Simulation summary

Task: estimate the OFR2 result for C3H3BrO2 in Cmc2_1, no. 36 (under 2 GPa pressure).
Answer: electron band mass 3.37 m₀

Q: What does TASK give for Ge2SnS2Te in P-3m1, no. 164 (remark: doubtful)?
A: The electron band mass is 0.12 m₀.